Computed values

monoclinic HfO2 in P21/c, La on Hf's site next to La on Hf's site
functional: HSE
remark: the host may rearrange around La_Hf–La_Hf(+1); a lower state of La_Hf–La_Hf(+1) may be missing; the host may rearrange around La_Hf(+2)
binding energy (positive means attraction) for Fermi level at the host's own trapped hole's level: 0.44 eV